DFT results

With rVV10, we obtain for a neutral Te-on-Sc antisite (site 2 of 2) in Sc2Bi3SbTe9 [P1] (30-atom cell, from the pure elements) an E_f of 3.54 eV.